Computed values

NbNO [C2/m]
functional: r2SCAN
ρ: 5.032 g/cm³
mean nearest-neighbour (NN) spacing: 1.925 Å
cell parameter a: 13.06 Å
b lattice parameter: 3.851 Å
c-axis lattice parameter: 6.776 Å
conventional unit cell angle β: 107.8 deg